First-principles data

Compound, Space group, Functional, Result
CaNiGe, P4/nmm, revTPSS, energy of formation -0.56 eV per atom
TiK3S3, #12, r2SCAN, calculated band gap 0.75 eV